First-principles data

LuGaO3 [P63/mmc] by PBEsol → electron effective mass 0.30 m₀